Computed values

compound	space group	system	method	result	expt.
hexagonal close-packed Cd	-	+2% (0001) biaxial strain	PBE	cell parameter a 3.096 Å; lattice parameter c 5.560 Å; volumetric mass density 8.088 g/cm^3; mean NN distance 3.096 Å; min. Cd–1NN distance 3.096 Å; maximum first-shell Cd–neighbour separation r_max 3.305 Å	unstrained Cd (hcp, P63/mmc): a = 2.979, c = 5.616 Å (293 K), density 8650 kg/m³ (293 K)
MnFeNi6	P4/mmm, No. 123	external pressure of 2.5 GPa	PBEsol	cell parameter a 3.483 Å; lattice parameter c 13.97 Å; volumetric mass density 9.070 g/cm^3; mean NN distance 2.452 Å; min. Fe–1NN distance 2.441 Å; maximum first-shell Fe–neighbour separation r_max 2.464 Å	-